Calculated properties

Calculations on gold cadmium telluride (Au<sub>2</sub>CdTe<sub>2</sub>) [P2<sub>1</sub>/m] with r2SCAN yield an average DOS within approximately ±0.2 eV of the Fermi level of 0.380 states/eV per atom. Calculations on the Y-Pt-Au compound Y<sub>3</sub>Pt<sub>2</sub>Au<sub>3</sub> [P-62m] with HSE06 yield an average DOS within approximately ±0.2 eV of the Fermi level of 0.497 states/eV per atom. With PBEsol+SOC, we obtain for indium gallium oxide (In<sub>3</sub>GaO) [Pm-3m] an average DOS within approximately ±0.2 eV of the Fermi level of 0.573 states/eV per atom. With r2SCAN, we obtain for the Nb-Mn-Al compound NbMnAl [P6<sub>3</sub>/mmc] (in the unit cell of NbMnGa) an average DOS within approximately ±0.2 eV of the Fermi level of 0.558 states/eV per atom, a spin polarization near the Fermi level of 3.35 % and a largest local magnetic moment (spin contribution) of 3.403 μ_B. With TM, we obtain for L12 PtNi<sub>3</sub> ((111) plane strained biaxially by -1%) an average DOS within approximately ±0.2 eV of the Fermi level of 1.369 states/eV per atom, an average electron speed at the Fermi level of 2.745 10⁵ m/s, a spin polarization near the Fermi level of -67.31 %, a largest local magnetic moment (spin contribution) of 0.753 μ_B, an E<sub>strain</sub> of 3.921 meV atom⁻¹ and an average in-plane stress (tensile positive) of -5.038 GPa. With r2SCAN, we obtain for the Cu-Bi compound Cu<sub>3</sub>Bi [P6<sub>3</sub>/mmc] an average DOS within approximately ±0.2 eV of the Fermi level of 0.297 states/eV per atom. With TM, we obtain for the V-Ni compound VNi [P4/mmm] (uniaxial strain ε = +0.5% along [001]) an average DOS within approximately ±0.2 eV of the Fermi level of 0.908 states/eV per atom, an average electron speed at the Fermi level of 3.638 10⁵ m/s, an E<sub>strain</sub> of 0.172 meV atom⁻¹ and a tension-positive uniaxial stress of 1.285 GPa. With SG4, we obtain for the Co-Pt-Al compound Co<sub>4</sub>PtAl<sub>5</sub> [P4/mmm] ((001) plane strained biaxially by -1.6%) an average DOS within approximately ±0.2 eV of the Fermi level of 0.309 states/eV per atom, an E<sub>strain</sub> of 5.406 meV atom⁻¹ and an average in-plane stress (tensile positive) of -4.691 GPa. Calculations on the Ti-Rh-Pd compound Ti<sub>6</sub>RhPd [Pm-3] (in the unit cell of V<sub>6</sub>RhPd) with PBEsol (remark: doubtful: the average over energy may be far from the value at the Fermi level itself, and can even change the other way) yield an average DOS within approximately ±0.2 eV of the Fermi level of 1.196 states/eV per atom. With HSE06, we obtain for TaCo2Al5 [I4/mmm] (at 6 GPa) an average DOS within approximately ±0.2 eV of the Fermi level of 0.096 states/eV per atom. With PBEsol, we obtain for the Pd-In compound PdIn<sub>4</sub> [I4<sub>1</sub>/a] an average DOS within approximately ±0.2 eV of the Fermi level of 0.392 states/eV per atom. With WC, we obtain for Sc2FeCo3 [R-3m] (-0.8% biaxial strain in the (0001) plane) an average DOS within approximately ±0.2 eV of the Fermi level of 1.143 states/eV per atom, a spin polarization near the Fermi level of -16.22 % and a largest local magnetic moment (spin contribution) of 1.718 μ_B.